DFT results

Crystal; Symmetry; System; Theory; Result
RhNi4; I4/mmm, #139; (001)-oriented surface, d_slab = 8.7 Å; GGA-PBEsol; "density of states within about 0.2 eV of the Fermi energy 1.836 states/eV per atom; spin polarization near the Fermi level -48.04 %; highest spin moment of any atom 0.784 μB"
orthorhombic-II HfO2; -; point defect Na_Hf, 1/8 substitution; r²SCAN+D3(BJ); "total spin magnetic moment of the cell 3 μB; highest spin moment of any atom 0.687 μB"
Ga7AlP2Sb6; Cm, #8; point defect Sn_Ga (site 4 of 7), 1/21 substitution; GGA-PBEsol; ΔE_sub 0.7 eV
Sr2MgS3; P-3m1; neutral Sr vacancy, 24-atom cell, from the pure elements; MACE-MPA-0 (machine-learned potential); ΔEf 5.7 eV